First-principles data

Q: What does RPBE give for HfSiO4 in F-43m (on the lattice of GeSiO4)?
A: The calculated band-gap energy is 5.0 eV.
Experimentally, unstrained HfSiO4 (amorphous) has a band gap of 6.0 eV.

Task: estimate the LDA result for Sb2Se2Te in R-3m (remark: doubtful: the gap is so narrow that the bands may be crossed or inverted).
Answer: calculated direct band gap 0.067 eV

Q: What does PBE give for InGa2AlO6 in R3?
A: The formation enthalpy is -2.0 eV atom⁻¹.

Q: What does PBEsol give for CrNbO4 in I-4m2 ((001) biaxial strain, ε = +3%)?
A: The N(E) within ~0.2 eV of EF is 0.106 states/eV per atom, the spin polarization ratio near the Fermi energy is 68.42 %, the max. atomic spin moment ms is 2.343 μB, the energy relative to the unstrained structure is 23.47 meV/atom and the mean in-plane normal stress in the tension-positive convention is 10.63 GPa.

Task: estimate the PBE result for InAl2PAs2 in Imm2 ((010) biaxial strain, ε = -2.4%).
Answer: mean atomic volume 24 Å³ per atom

Q: What does LDA give for Ba2TiSi2O8 in P4bm (-2.25% biaxial strain in the (100) plane, other dimensions held)?
A: The mean in-plane normal stress in the tension-positive convention is -5.114 GPa.

Task: estimate the PBEsol result for FeSi in P213 (lattice fixed to that of OsSi).
Answer: net magnetic moment μ 0.5 Bohr magnetons per atom
In the lab, unstrained FeSi (phase not stated) shows a saturation moment per atom of 0.1 μB (5 K, disordered alloy, per Fe atom, magnetisation measurements).

Task: estimate the r²SCAN result for a sheet of GaTe.
Answer: lowest zone-center optical phonon frequency (negative if imaginary) 46.62 cm^-1